Simulation summary

- C14H12Cl6Si2 (P-1), at p = 1.5 GPa: HSE06+D3 (remark: doubtful) reciprocal of the direction-averaged inverse hole effective mass 2.872 m_0
- Ge2S3Te (C2): DFT (PBEsol) (remark: doubtful) reciprocal of the direction-averaged inverse hole effective mass 0.879 m_0
- AlAuS2 (I-42d): DFT (PBEsol) reciprocal of the direction-averaged inverse hole effective mass 0.446 m_0
- Ag6NbPS8 (P-4m2): DFT (LDA) reciprocal of the direction-averaged inverse hole effective mass 0.913 m_0
- LaO9Sc3Y2 (Cm): mBJ (remark: doubtful) reciprocal of the direction-averaged inverse hole effective mass 9.107 m_0
- Na3Ba3As2Bi (P-62m): BEEF-vdW reciprocal of the direction-averaged inverse hole effective mass 0.246 m_0
- C2H4O2 (Pna21): HSE06+D3(BJ) (remark: doubtful) reciprocal of the direction-averaged inverse hole effective mass 4.957 m_0
- MgPbSe2 (I-42d): DFT (LDA) reciprocal of the direction-averaged inverse hole effective mass 0.707 m_0, elastic modulus C11 52.43 GPa, elastic modulus C12 43.80 GPa, elastic modulus C13 41.84 GPa, elastic modulus C33 42.98 GPa
- In2C3N6 (C2/m): mTASK (remark: doubtful) reciprocal of the direction-averaged inverse hole effective mass 3.181 m_0
- AsBePSn (Cc): SCAN reciprocal of the direction-averaged inverse hole effective mass 0.211 m_0
- C2H8Cl2N4S2Zn (P-1): HSE06+D3 (remark: doubtful) reciprocal of the direction-averaged inverse hole effective mass 5.033 m_0
- wolframite-type MgWO4 (P2/c), -1.5% uniaxial strain along [010], other dimensions held: DFT (PBEsol) (remark: doubtful) reciprocal of the direction-averaged inverse hole effective mass 3.844 m_0